Computed values

AsPO5 [C2/c], (11-1) surface | r²SCAN+rVV10 (remark: may be polar) | surface energy γ: 1.17 J/m²
Cu2V2O7 [Cmcm, orthorhombic], (010) face | r²SCAN+U+rVV10 | surface energy γ: 0.34 J/m²
β-MgMoO4, (110) face | r²SCAN+rVV10 | surface energy γ: 0.45 J/m²
AgPa3O8 [P-3m1, trigonal], (0001) face | r²SCAN+rVV10 (remark: may be polar) | surface energy γ: 1.34 J/m²